First-principles data

[r2SCAN with semicore states] amorphous InGaZnO4 generated with a cooling rate of 270 K/ps, In atom (bonded to 5 O at 2.07 to 2.36 Å), pristine structure from quench run 1 (remark: such values missed their lab check, which had only other elements; a learned potential made the glass; the sign means little, as η is near 1): quadrupole coupling C_Q of ¹¹⁵In = -135 MHz